{"formula": "TiW5Al2", "sg": "P-4m2", "xc": "GGA-PBEsol", "volume [Å³/atom]": 15.2}
{"formula": "TiIr4Zn2Ga", "sg": "P4/mmm", "case": "V_Ga^{×} center, periodic cell with 32 atoms", "xc": "r2SCAN+SOC", "density of states within about 0.4 eV of the Fermi level [states/eV per atom]": 0.363}
{"formula": "GaAlAsSb", "sg": "Cm", "xc": "PET-MAD-S 1.6 (machine-learned potential)", "remark": "without LO-TO splitting", "highest zone-center phonon [cm-1]": 236}
{"formula": "Sc4NbCo5", "sg": "P4/mmm", "case": "(101) surface, 12.1 Å film", "xc": "r²SCAN", "magnetic moment [μB/atom]": 0.37}
{"formula": "Pd5Au2Zn2", "sg": "C2/m", "xc": "PET-OMAD-S (machine-learned potential)", "bulk modulus [GPa]": 168}
{"formula": "SrPd2Al", "sg": "Pmmn", "xc": "r²SCAN", "volume [Å³/atom]": 22.2}
{"formula": "kesterite Cu2ZnSnSe4", "sg": "I-4", "case": "Y_Sn center, site fraction 1/4", "xc": "HSE", "substitution energy [eV]": -2.29}
{"formula": "CaAgSb (010)", "sg": "Pnma", "case": "d_slab = 6.8 Å", "xc": "HSE", "remark": "doubtful: it includes the strain energy of another functional's geometry", "surface energy [J/m2]": 0.74}
{"formula": "HfRh6Si4", "sg": "P-6m2", "case": "Rh_Si^{×} center (9-fold site), 33-site supercell, all Δμ = 0 relative to the elemental phases", "xc": "TM", "remark": "doubtful: it includes the strain energy of another functional's geometry", "formation energy [eV]": 6.06}
{"formula": "TiV3C2P2", "sg": "P3m1", "xc": "LDA", "density of states within about 0.2 eV of the Fermi level [states/eV per atom]": 0.370}
{"formula": "Mn2Ga2Sn", "case": "film, in (0001) orientation,, thickness ≈ 15 Å, indices referred to the ordered cell", "xc": "rev-vdW-DF2", "magnetic moment [μB/atom]": 0.97}
{"formula": "RuFeP2", "sg": "Pmc21", "xc": "r²SCAN", "lattice constant a [Å]": 3.107, "lattice constant b [Å]": 5.949, "lattice constant c [Å]": 5.331, "density [g/cm³]": 7.377, "mean distance to the nearest neighbour [Å]": 2.237, "mean distance from Ru to its 6 nearest neighbours [Å]": 2.411}